Calculated properties

Cu₂ZnSiTeS₃ [No. 8] was studied in r²SCAN+rVV10, where its magnetic moment equals 0.00 μ_B/atom. Within RPA, on RPBE's structures, a (111)-oriented surface of TiNi₂Rh [No. 123] is found to have an E_ads^RPA(CO) of -1.68 eV. The (100) surface of BiScO4 [P2/c] was studied in r2SCAN meta-GGA (remark: about 1.4 eV more on a face of like energy), where its semi-local DFT electron affinity (EA) equals 4.06 eV and its IE (semilocal DFT) equals 5.62 eV. Within r²SCANh, Sc2GeTe4 [C2/m] is found to have a computed bandgap of 1.51 eV. A (011)-oriented surface of Au₃Sb [No. 59] was studied in r2SCAN meta-GGA, where its workfunction equals 4.79 eV. Interstitial H in HgCdTe2 [R3m] was studied in r²SCAN+rVV10, where its binding energy for single-H insertion equals -1.60 eV, its relaxation volume of one H interstitial equals 9.9 Å³ and its net spin moment change of the simulation cell after inserting one hydrogen atom equals 0.00 μ_B. NaSnSbTe3 [C2/m] was studied in r²SCAN+rVV10, where its magnetic moment equals 0.00 μ_B/atom. Ruddlesden-Popper Sr₄Fe₃O₁₀ was studied in r²SCAN+U (remark: the magnetic order is undecided), where its magnetic moment equals 0.71 μ_B/atom. Within r2SCAN meta-GGA, Y16Hf15GeO56 [R-3m] is found to have a volume per atom of 12.9 Å^3/atom. δ-AuSn [No. 194] was studied in r²SCAN+rVV10, where its magnetic moment equals 0.00 μ_B/atom. Sr₃Zn₂Sb₄ [No. 12] was studied in r²SCAN+rVV10, where its rigidity modulus equals 25 GPa and its Young modulus equals 62 GPa. Within r2SCAN meta-GGA, Sr₃LaAl₃TaO₁₂ [No. 38] (remark: with most of the surface rearranged) is found to have an elongation of the equilibrium crystal shape of 1.07, a flatness of the equilibrium crystal habit of 1.11, a percentage area of the main crystallographic form in the equilibrium habit of 35 %, a Wulff-shape surface energy Σγ_hkl A_hkl/ΣA_hkl of 1.30 J m-2, a formation energy of a 5-nanometer particle of -3.155 eV atom⁻¹ and a particle sphericity from the Wulff construction of 0.94. Within r2SCAN meta-GGA, a (001)-oriented surface of Gd₅Ni₂Bi [No. 140] is found to have a workfunction of 3.67 eV. Sc₃TiO₆ [No. 206] was studied in r2SCAN meta-GGA, where its mean linear thermal expansion coefficient at 300 K within the full quasi-harmonic approximation (r2SCAN) equals 7.7 ×10⁻⁶ K⁻¹ and its fraction of the positive contribution to thermal expansion canceled by modes with negative Grüneisen parameters at 300 K (r2SCAN) equals 1 %. AlSiCN [No. 156] was studied in r²SCAN+rVV10, where its bulk modulus equals 219 GPa. Within r²SCAN+rVV10, a (011̄2)-oriented surface of magnesium hexafluorosilicate [No. 148] is found to have an ionization energy of 10.15 eV.